| Crystal | Symmetry | Functional | Result |
|---|---|---|---|
| silver tellurate (Ag2TeO4) | C2/c | r2SCAN shifted to the HSE06 gap | refractive index at long wavelengths 2.20; electronic permittivity 4.82; refractive index at 589 nm 2.31; birefringence at long wavelengths 0.021; birefringence at 589 nm 0.072; onset of direct absorption at 1 per μm 1.58 eV |
| AuY5Te4 | I4/m | r2SCAN+rVV10 | plasma frequency 1.65 eV; rms Fermi velocity 3.20 ×10⁵ m/s; resistivity times mean free path 61.3 ×10⁻¹⁶ Ω m²; lowest plasma frequency 1.44 eV; highest plasma frequency 1.75 eV; resistivity times mean free path along best axis 57.2 ×10⁻¹⁶ Ω m² |
| Co5Ta | Cmmm | r2SCAN meta-GGA | formation energy -0.01 eV per atom |
| FrBH4 | F-43m | r2SCAN meta-GGA | mean electron effective mass 0.64 electron masses |
| Pt2LaBa | R-3m | r2SCAN meta-GGA | electrons per atom (filled shells, Pt 5d) 9.2; band centre from the Fermi level (filled shells, Pt 5d) -2.92 eV |
| Cr2Ti2O7 | C2/m | r2SCAN+U shifted to the HSE06 gap | refractive index at long wavelengths 2.09; electronic permittivity 4.38; refractive index at 589 nm 2.15; birefringence at long wavelengths 0.122; birefringence at 589 nm 0.130; Abbe number 25 |
| SnY2F8 | C2/m | r2SCAN meta-GGA | field gradient Vzz (Y) 5.50 ×10²¹ V/m²; field gradient's asymmetry (Y) 0.08; field gradient Vzz (Sn) 4.72 ×10²¹ V/m²; field gradient's asymmetry (Sn) 0.42 |
| MgPdF4 | Cmmm | r2SCAN shifted to the HSE06 gap | refractive index at long wavelengths 1.56; electronic permittivity 2.45; refractive index at 589 nm 1.59; birefringence at long wavelengths 0.039; birefringence at 589 nm 0.050; Abbe number 36 |